DFT results

- BiMoO4F (space group P2_1/c): r2SCAN shifted to the HSE06 gap + spin-orbit coupling absorption threshold for vertical transitions at α = 1 μm⁻¹ 3.99 eV, theoretical absorption onset relative to the band gap 0.13 eV, absorption threshold for vertical transitions at α = 10 μm⁻¹ 4.07 eV, α_dir(589 nm) 0.00 per μm, maximum theoretical PV efficiency for a 0.5-micrometer-thick absorber (direct absorption only) 0.0 %
- NaTcH2Cl8 (space group C2/m): r2SCAN+rVV10 mean atomic volume 22.2 Å³/atom
- Ti7TaC8 (space group Fm-3m): r²SCAN ⟨V_Bader⟩(Ti) 7.8 Å^3, ⟨V_Bader⟩(Ta) 10.4 Å^3, ⟨V_Bader⟩(C) 12.4 Å^3
- PdPt6Ag (space group Amm2): r²SCAN C_abs/V of a small sphere in water (400–700 nm) 15 μm²/μm³, C_abs/V of a small sphere in water (700–1350 nm) 2.4 μm²/μm³
- Sc3Ru2Ir (space group P4/mmm): r²SCAN ⟨q_Bader⟩(Sc) 1.53 e, ⟨q_Bader⟩(Ru) -1.46 e, ⟨q_Bader⟩(Ir) -1.66 e
- SrGa2As2O7 (space group R32): r²SCAN slope of Eg versus pressure -5.2 meV/GPa, theoretical band gap volume deformation potential 0.35 eV, theoretical volume deformation potential of the minimum direct band gap -0.25 eV, bulk modulus 66.3 GPa
- SrCu3Zn (space group Imma): r²SCAN interband part of Im ε(ω) at a photon energy of 0.5 eV 94, interband part of Im ε(ω) at a photon energy of 0.75 eV 44, interband part of Im ε(ω) at a photon energy of 1 eV 31, interband part of Im ε(ω) at a photon energy of 1.25 eV 26, interband part of Im ε(ω) at a photon energy of 1.5 eV 18, interband part of Im ε(ω) at a photon energy of 2 eV 14
- Cs2SrCuCl6 (space group I4/mmm): r2SCAN+rVV10 mn* parallel to the (001) plane 12 m0